Simulation summary

crystal & symmetry & method & ħω_p (Drude) [eV] \\
\hline
In4Sn & I4/m & r2SCAN+rVV10, from the optical spectrum & 9.83 \\
Cu$_{3}$Te$_{2}$Se & #59 & r2SCAN+rVV10, from the optical spectrum & 3.88 \\